- Ti₂Co₄InAl (space group No. 123): DFT (PBEsol) E_f -0.39 eV per atom
- PbMg₇S₆Se₂ (space group No. 156): HSE06 hybrid DFT atomic volume 24.9 Å^3/atom
- TiPtNi₂Si₄ (space group No. 6), -2% uniaxial strain along [001]: r2SCAN meta-GGA DOS near E_F (about ±0.2 eV) 0.503 states/eV per atom, E_strain 2.357 meV atom⁻¹, uniaxial stress (+ tensile, − compressive) -2.655 GPa
- Zr₂V₆SiGe₃ (space group No. 5): DFT (PBEsol) atomic volume 15.0 Å^3/atom